| compound | space group | theory | result |
|---|---|---|---|
| LiHgPS4 | I-4 | r2SCAN | mean Bader charge on lithium atoms 0.89 e; mean Bader charge on mercury atoms 0.64 e; mean Bader charge on phosphorus atoms 1.61 e; mean Bader charge on sulfur atoms -0.78 e |
| Hf₂MnN₄Sr | Cmcm | r2SCAN | Fermi-level DOS projected onto Sr 4d orbitals (per eV per Sr atom) 0.042; Fermi-level DOS projected onto Mn 3d orbitals (per eV per Mn atom) 0.26; Fermi-level DOS projected onto Hf 5d orbitals (per eV per Hf atom) 0.060; Fermi-level DOS projected onto N 2p orbitals (per eV per N atom) 0.055 |
| AgInMg | P6̄m2 | r2SCAN | ⟨V_Bader⟩(Mg) 7.2 Å³; ⟨V_Bader⟩(Ag) 26.4 Å³; ⟨V_Bader⟩(In) 28.8 Å³ |
| pyrochlore cadmium osmate | - | r2SCAN | Os-projected spin moment magnitude from a calculation with spin-orbit coupling 1.01 Bohr magnetons |